{"compound": "Pd3Pt4Al", "space_group": "I4/mmm", "method": "DFT (r2SCAN)", "remark": "the magnetic order is undecided", "magnetic moment [μB/atom]": 0.1}
{"compound": "P6₃mc ZnO(101̄0) on Pmc2₁ InGaN₂(010) [wurtzite (10-10)]", "method": "r2SCAN+rVV10 with HSE06 band edges", "valence offset (film less substrate) [eV]": -0.919, "conduction offset (film less substrate) [eV]": 0.00810}
{"compound": "ML WSSe (Se side down) supported on NiTe₂", "method": "r2SCAN+rVV10 with HSE06 band edges", "remark": "this method failed a lab check: a barrier's change between two contacts, against spectra", "electron barrier [eV]": 1.23, "hole barrier [eV]": 0.702}
{"compound": "bilayer with Mo₀.₂₅W₀.₇₅Te₂ on top of phosphorene", "method": "r2SCAN+rVV10 with HSE06 band edges", "electron barrier from the lower sheet into the upper [eV]": 0.144}